Within r2SCAN, La2Cu2O5 [P42/m] is found to have an energy of formation of -2.38 eV per atom.
Bi4Ba8H2O [#139] was studied in r2SCAN+rVV10, where its energy of formation equals -1.36 eV per atom.